Simulation summary

the aqueous oxidation of the Ga-As bond of Ga(OH)2(H2O)-AsH2 (a cluster model of GaAs) by HO2⁻, 3 further explicit waters, etchant at 1 mol/L, multistep oxidation
functional: ωB97M-V/SMD//B3LYP-D4
remark: this method missed its lab check; probably too high, as this functional overestimates saddles with a long O-O bond; includes the metal's uptake of water; the metal may hold too few waters
electronic energy of the first transition state relative to the separated reactants (As-O forms, O-O breaks and 2 H transfers): -3.1 kJ/mol